DFT results

- Sr16Ti6IrNbO32 (P-1): r2SCANh volume 13.6 Å³/atom
- Ti6ZnSb (P-6m2): r2SCAN+rVV10 density 5.87 g/cm³, energy above competing phases 28 meV/atom, cohesive energy 4.52 eV/atom, states at Fermi level 0.73 per eV per atom